DFT results

## Sc2SnSe [R-3m]
SCAN+rVV10 results
DOS near EF (about ±0.2 eV): 0.692 states/eV per atom
mean Fermi speed: 3.138 10⁵ m/s

## Zr3S2Se3Te [P3m1]
DFT-LDA results
DOS near EF (about ±0.2 eV): 0.195 states/eV per atom